Calculated properties

## Co2As2O7 (P1), neutral As vacancy (site 1 of 2), 33-atom cell
DFT-PBEsol results
remark: not the ground state
net spin magnetization integrated over the cell: 19 Bohr magnetons
highest spin moment of any atom: 2.759 Bohr magnetons